DFT results

Task: estimate the a collision-limit estimate on ωB97M-V//PBE0-D3(BJ) result for the gas-phase reaction S(OH) → S + OH (remark: not checked against measurements).
Answer: log10(k∞,max/s⁻¹) at 200 °C -20.4, log10(k∞,max/s⁻¹) at 300 °C -14.0 and log10(k∞,max/s⁻¹) at 400 °C -9.5

Q: What does a collision-limit estimate on ωB97M(2)//PBE0-D3(BJ) give for the gas-phase reaction TiF2Cl2 → TiFCl2 + F (remark: not checked against measurements)?
A: The log10(k∞,max/s⁻¹) at 200 °C is -41.4, the log10(k∞,max/s⁻¹) at 300 °C is -31.1 and the log10(k∞,max/s⁻¹) at 400 °C is -24.0.

Task: estimate the a collision-limit estimate on CCSD(T)//PBE0-D3(BJ) result for the gas-phase reaction Si(NMe2)3(OEt) → Si(NMe2)2(OEt) + NMe2 (remark: not checked against measurements).
Answer: log10(k∞,max/s⁻¹) at 200 °C -25.9, log10(k∞,max/s⁻¹) at 300 °C -17.8 and log10(k∞,max/s⁻¹) at 400 °C -12.1

Q: What does a collision-limit estimate on ωB97M(2)//PBE0-D3(BJ) give for the gas-phase reaction MoF2(OH)3 → MoF(OH)3 + F (remark: not checked against measurements)?
A: The log10(k∞,max/s⁻¹) at 200 °C is -31.2, the log10(k∞,max/s⁻¹) at 300 °C is -22.8 and the log10(k∞,max/s⁻¹) at 400 °C is -16.8.

Task: estimate the a collision-limit estimate on PBE0-D3(BJ) result for the gas-phase reaction Zn(CF3)2 → Zn(CF3) + CF3 (remark: not checked against measurements).
Answer: log10(k∞,max/s⁻¹) at 200 °C -11.1, log10(k∞,max/s⁻¹) at 300 °C -5.8 and log10(k∞,max/s⁻¹) at 400 °C -2.1

Q: What does a collision-limit estimate on ωB97M(2)//PBE0-D3(BJ) give for the gas-phase reaction Sn(C5Me5)2 → Sn(C5Me5) + C5Me5 (remark: not checked against measurements)?
A: The log10(k∞,max/s⁻¹) at 200 °C is -7.2, the log10(k∞,max/s⁻¹) at 300 °C is -2.3 and the log10(k∞,max/s⁻¹) at 400 °C is 1.2.

Task: estimate the a collision-limit estimate on r²SCAN-D4//PBE0-D3(BJ) result for the gas-phase reaction ZrI(NMe2)3 → ZrI(NMe2)2 + NMe2 (remark: not checked against measurements).
Answer: log10(k∞,max/s⁻¹) at 200 °C -19.2, log10(k∞,max/s⁻¹) at 300 °C -12.3 and log10(k∞,max/s⁻¹) at 400 °C -7.5

Task: estimate the a collision-limit estimate on PBE0-D3(BJ) result for the gas-phase reaction YCp2(iPr) → YCp2 + iPr (remark: not checked against measurements).
Answer: log10(k∞,max/s⁻¹) at 200 °C -6.7, log10(k∞,max/s⁻¹) at 300 °C -2.0 and log10(k∞,max/s⁻¹) at 400 °C 1.2

Task: estimate the a collision-limit estimate on ωB97M(2)//PBE0-D3(BJ) result for the gas-phase reaction BeCl2 → BeCl + Cl (remark: not checked against measurements).
Answer: log10(k∞,max/s⁻¹) at 200 °C -41.8, log10(k∞,max/s⁻¹) at 300 °C -31.6 and log10(k∞,max/s⁻¹) at 400 °C -24.5

Q: What does a collision-limit estimate on ωB97M-V//PBE0-D3(BJ) give for the gas-phase reaction Cr(hfac)3 → Cr(hfac)2 + hfac (hfac: hexafluoroacetylacetonato) (remark: not checked against measurements)?
A: The log10(k∞,max/s⁻¹) at 200 °C is -14.2, the log10(k∞,max/s⁻¹) at 300 °C is -7.8 and the log10(k∞,max/s⁻¹) at 400 °C is -3.3.

Q: What does a collision-limit estimate on CCSD(T)//PBE0-D3(BJ) give for the gas-phase reaction SiMe3(OMe) → SiMe2(OMe) + Me (remark: not checked against measurements)?
A: The log10(k∞,max/s⁻¹) at 200 °C is -23.9, the log10(k∞,max/s⁻¹) at 300 °C is -16.5 and the log10(k∞,max/s⁻¹) at 400 °C is -11.3.

Task: estimate the a collision-limit estimate on PBE0-D3(BJ) result for the gas-phase reaction Mn(allyl)2 → Mn(allyl) + allyl (remark: not checked against measurements; a ground state's spin is unsure).
Answer: log10(k∞,max/s⁻¹) at 200 °C -2.6, log10(k∞,max/s⁻¹) at 300 °C 1.4 and log10(k∞,max/s⁻¹) at 400 °C 4.1

Q: What does a collision-limit estimate on ωB97M(2)//PBE0-D3(BJ) give for the gas-phase reaction HfCp2(NEt2)2 → HfCp2(NEt2) + NEt2 (remark: not checked against measurements)?
A: The log10(k∞,max/s⁻¹) at 200 °C is -13.2, the log10(k∞,max/s⁻¹) at 300 °C is -7.3 and the log10(k∞,max/s⁻¹) at 400 °C is -3.1.

Q: What does a collision-limit estimate on PBE0-D3(BJ) give for the gas-phase reaction InMe(OH)2 → In(OH)2 + Me (remark: not checked against measurements)?
A: The log10(k∞,max/s⁻¹) at 200 °C is -10.1, the log10(k∞,max/s⁻¹) at 300 °C is -5.2 and the log10(k∞,max/s⁻¹) at 400 °C is -1.8.

Q: What does a collision-limit estimate on ωB97M-V//PBE0-D3(BJ) give for the gas-phase reaction AlMe2(dmae) → AlMe2 + dmae (dmae: 2-dimethylaminoethoxo) (remark: not checked against measurements)?
A: The log10(k∞,max/s⁻¹) at 200 °C is -43.3, the log10(k∞,max/s⁻¹) at 300 °C is -32.1 and the log10(k∞,max/s⁻¹) at 400 °C is -24.3.

Task: estimate the a collision-limit estimate on ωB97M-V//PBE0-D3(BJ) result for the gas-phase reaction Pt(acac)2 → Pt(acac) + acac (acac: acetylacetonato) (remark: not checked against measurements).
Answer: log10(k∞,max/s⁻¹) at 200 °C -27.3, log10(k∞,max/s⁻¹) at 300 °C -18.6 and log10(k∞,max/s⁻¹) at 400 °C -12.5

Q: What does a collision-limit estimate on ωB97M(2)//PBE0-D3(BJ) give for the gas-phase reaction Y(NHtBu)3 → Y(NHtBu)2 + NHtBu (remark: not checked against measurements)?
A: The log10(k∞,max/s⁻¹) at 200 °C is -21.0, the log10(k∞,max/s⁻¹) at 300 °C is -13.6 and the log10(k∞,max/s⁻¹) at 400 °C is -8.4.

Q: What does a collision-limit estimate on PBE0-D3(BJ) give for the gas-phase reaction FeCp(SiH3)(CO)2 → Fe(SiH3)(CO)2 + Cp (remark: not checked against measurements; a ground state's spin is unsure)?
A: The log10(k∞,max/s⁻¹) at 200 °C is -23.2, the log10(k∞,max/s⁻¹) at 300 °C is -15.4 and the log10(k∞,max/s⁻¹) at 400 °C is -10.0.

Q: What does a collision-limit estimate on ωB97M-V//PBE0-D3(BJ) give for the gas-phase reaction As(NH2)3 → As(NH2)2 + NH2 (remark: not checked against measurements)?
A: The log10(k∞,max/s⁻¹) at 200 °C is -13.7, the log10(k∞,max/s⁻¹) at 300 °C is -8.1 and the log10(k∞,max/s⁻¹) at 400 °C is -4.1.

Q: What does a collision-limit estimate on ωB97M-V//PBE0-D3(BJ) give for the gas-phase reaction Co(acac)3 → Co(acac)2 + acac (acac: acetylacetonato) (remark: not checked against measurements; the functionals disagree widely)?
A: The log10(k∞,max/s⁻¹) at 200 °C is 3.7, the log10(k∞,max/s⁻¹) at 300 °C is 7.2 and the log10(k∞,max/s⁻¹) at 400 °C is 9.6.

Q: What does a collision-limit estimate on ωB97M(2)//PBE0-D3(BJ) give for the gas-phase reaction Si(OMe)3(Me-amd) → Si(OMe)3 + Me-amd (Me-amd: N,N'-dimethylacetamidinato) (remark: not checked against measurements)?
A: The log10(k∞,max/s⁻¹) at 200 °C is -27.5, the log10(k∞,max/s⁻¹) at 300 °C is -19.1 and the log10(k∞,max/s⁻¹) at 400 °C is -13.2.

Task: estimate the a collision-limit estimate on r²SCAN-D4//PBE0-D3(BJ) result for the gas-phase reaction W(NtBu)2(OiPr)2 → W(NtBu)2(OiPr) + OiPr (remark: not checked against measurements).
Answer: log10(k∞,max/s⁻¹) at 200 °C -25.1, log10(k∞,max/s⁻¹) at 300 °C -17.0 and log10(k∞,max/s⁻¹) at 400 °C -11.3

Q: What does a collision-limit estimate on ωB97M-V//PBE0-D3(BJ) give for the gas-phase reaction Fe(CO)4(py) → Fe(CO)4 + pyridine (py: pyridine) (remark: not checked against measurements; unsure, as CCSD(T) disagrees; a ground state's spin is unsure)?
A: The log10(k∞,max/s⁻¹) at 200 °C is 8.5, the log10(k∞,max/s⁻¹) at 300 °C is 10.5 and the log10(k∞,max/s⁻¹) at 400 °C is 11.9.

Task: estimate the a collision-limit estimate on PBE0-D3(BJ) result for the gas-phase reaction SiCl3(OPh) → SiCl3 + OPh (remark: not checked against measurements).
Answer: log10(k∞,max/s⁻¹) at 200 °C -22.8, log10(k∞,max/s⁻¹) at 300 °C -15.3 and log10(k∞,max/s⁻¹) at 400 °C -10.1